Simulation summary

A thin film exposing the (100) face of HfRhPtIn (about 8 Å thick, with Tl for the outermost In) was studied in PBEsol, where its near-Fermi-level density of states (DOS, window half-width ≈ 0.2 eV) equals 0.634 states/eV per atom.
Niobium replacing molybdenum in La2MoO5 (I4/m) (1 in 4) was studied in r2SCAN, where its maximum spin magnetic moment on a single atom equals 0.370 μ_B.
Within r2SCAN, Pd8Au3 (C2/m) is found to have a near-Fermi-level density of states (DOS, window half-width ≈ 0.4 eV) of 1.368 states/eV per atom.
Within HSE06, the (10-10) surface of Cu5Al (P-62m) (11.5 Å film) is found to have a near-Fermi-level density of states (DOS, window half-width ≈ 0.2 eV) of 0.271 states/eV per atom.
Within PET-OMAD-S (machine-learned potential), LaAl (Cmcm) is found to have a V/N of 25.4 A^3/atom.
A neutral Zr-on-V antisite in Zr3V2C5 (C2/m) (30-atom cell) was studied in r2SCAN, where its near-Fermi-level density of states (DOS, window half-width ≈ 0.4 eV) equals 0.351 states/eV per atom.
Within HSE06, the (110) MgCo3Al2 surface (P4/mmm) (4.0 Å film) (remark: doubtful: it includes the strain energy of another functional's geometry) is found to have a surface formation energy of 1.04 J m⁻².
Within r2SCAN, the neutral indium self-interstitial in La14InSn (P4/mmm) (32-atom cell) is found to have a displacement d_max of the most displaced host atom of 1.345 Å.
Yttrium replacing lanthanum (14-fold site) in La6RhTe2 (P31m) (1 in 18) was studied in PBEsol, where its near-Fermi-level density of states (DOS, window half-width ≈ 0.4 eV) equals 0.991 states/eV per atom.
Within r2SCAN+SOC, zirconium replacing titanium in TiNi2Cu (Pmmn) (1 in 8) (remark: doubtful: it includes the strain energy of another functional's geometry) is found to have a ΔE_sub of 0.21 eV.
P substituting for S in Mg2OS (Pmmn) (1 in 8) was studied in PBEsol+D3(BJ) (remark: doubtful: it includes the strain energy of another functional's geometry), where its ΔE_sub equals 3.44 eV.
Within r2SCAN, Ta2Sn (I4/mmm) is found to have a ΔHf of -0.03 eV atom⁻¹.
Within r2SCAN+D3(BJ), a neutral O vacancy (next to 1 Ta and 1 Ti) in MgTiTa2O8 (C2) (24-atom cell) is found to have a calculated largest energy gap near the Fermi level of 2.630 eV and a calculated highest occupied to lowest unoccupied eigenvalue gap of 0.428 eV.
CsNa2P (Pmmn) was studied in DSH, where its calculated largest energy gap near the Fermi level equals 1.326 eV and its calculated highest occupied to lowest unoccupied eigenvalue gap equals 1.326 eV.
Within PET-OMat-S (machine-learned potential), FePt4Pd4 (I4/mmm) is found to have a bulk modulus B of 155 GPa.
A neutral vacant oxygen site (2-fold site) in SnZnGe2O6 (R3) (40-atom cell, from the pure elements) was studied in r2SCAN (remark: doubtful: a label or description may not fit the structure that was computed), where its energy of formation equals 2.13 eV.
Within PBEsol, Te substituting for As (6-fold site) in WAs2 (C2/m) (1 in 24) is found to have a near-Fermi-level density of states (DOS, window half-width ≈ 0.4 eV) of 0.418 states/eV per atom.
The (110) surface of LaYAuZn (P4mm) (7.7 Å film) was studied in HSE06 (remark: doubtful), where its near-Fermi-level density of states (DOS, window half-width ≈ 0.2 eV) equals 0.667 states/eV per atom.
The (10-11) surface of ScVO3 (R-3) (8.5 Å film) was studied in PBEsol, where its maximum spin magnetic moment on a single atom equals 1.654 μ_B.
A neutral aluminum-on-hafnium antisite defect in Hf2Zr2Al3 (Cmmm) (28-atom cell, from the pure elements) was studied in r2SCAN, where its energy of formation equals 0.63 eV.
Mo4Rh8CoNi3 (Cm) was studied in MACE-MPA-0 (machine-learned potential), where its bulk modulus B equals 274 GPa.
Chlorine replacing oxygen (next to 2 In and 1 Ir) in IrInO4 (P2_1/c) (1 in 16) was studied in r2SCAN, where its length of lattice vector a equals 5.802 Å, its b equals 4.751 Å, its c-axis length equals 5.579 Å, its average nearest-neighbor distance at the 3-coordinate dopant site equals 2.352 Å and its atomic volume change ΔΩ/Ω0 equals 3.479 %.
Tantalum replacing niobium (5-fold site) in γ-Nb4N3 (1 in 20) was studied in PBEsol, where its ΔE_sub equals 0.09 eV.
Within HSE06, the (100) surface of ScNiSi3 (Cmmm) (7.6 Å film) is found to have a vacuum work function of 4.64 eV.
Within PBEsol+DMFT, a neutral cobalt-on-germanium antisite defect in Co7Ge (Pmm2) (32-atom cell) is found to have a largest paramagnetic-state d-shell local moment at long times of 0.739 μ_B and a highest instantaneous on-site magnetic moment of the d electrons of 1.620 μ_B.
Within HSE06, CaIrFeGe2 (I-4m2) is found to have a calculated band gap of 0.00 eV.
A neutral vacant tantalum site (8-fold site) in Ta3WRu2 (P4/mmm) (24-atom cell, from the pure elements) was studied in SevenNet-0 (machine-learned potential), where its energy of formation equals 1.90 eV.
RhAuIn4 (P4/mmm) was studied in r2SCAN, where its V/N equals 22.3 A^3/atom.
Within HSE06, a neutral C vacancy (site 1 of 6) in Ta3NbV2C6 (P3m1) (48-atom cell, from the pure elements) (remark: doubtful: it includes the strain energy of another functional's geometry) is found to have an energy of formation of 0.37 eV.
the (100) Ba2HfSe4 surface (I4/mmm) (7.7 Å film) was studied in HSE06, where its calculated smallest valence-to-conduction band gap at the same k-point equals 1.841 eV.
A neutral tellurium-on-zinc antisite defect in BeCdZnTe3 (P3m1) (24-atom cell, from the pure elements) was studied in PBEsol, where its energy of formation equals 2.64 eV.
Within r2SCAN, the (100) surface of Ca2Ir2Ni (Immm) (10.8 Å film) (remark: doubtful) is found to have a near-Fermi-level density of states (DOS, window half-width ≈ 0.2 eV) of 0.709 states/eV per atom.